Computed values

Ca₂O₂F₂ (C2/m)
functional: r2SCAN
mean Bader charge (Ca): 1.64 e
mean Bader charge (O): -0.79 e
mean Bader charge (F): -0.85 e

V₄AmY₃O₁₆ (C222)
functional: r2SCAN shifted to the HSE06 gap
refractive index at 589 nm (along a): 2.13
refractive index at 589 nm (along b): 1.97
refractive index at 589 nm (along c): 1.97

Sr7Zr(BO3)6 (R-3)
functional: r2SCAN
bulk over shear modulus: 1.15
longitudinal sound speed: 4.80 km/s
transverse sound speed: 3.05 km/s
mean sound speed: 3.35 km/s
Debye temperature: 421 K
minimum lattice thermal conductivity: 1.1 W/(m K)

MgAs2Se4 (R-3m)
functional: r2SCAN+rVV10
electron effective mass: 0.19 m_e